Simulation summary

LaAgSb₂ (space group #129) by SevenNet-l3i5 (machine-learned potential) -> formation energy -0.76 eV per atom
InGa₄AlP₆ (space group #146), +2% biaxial strain in the (0001) plane by MACE-MPA-0 (machine-learned potential) -> volume 22.5 Å³ per atom